{"compound": "LuScMn4C4", "space_group": "F222", "method": "HSE06", "remark": "doubtful: the cell and its end members may not have kept one structure", "enthalpy of mixing ΔH_mix from the Fddd end members ScMn2C2 and LuMn2C2 [meV per atom]": 3.585}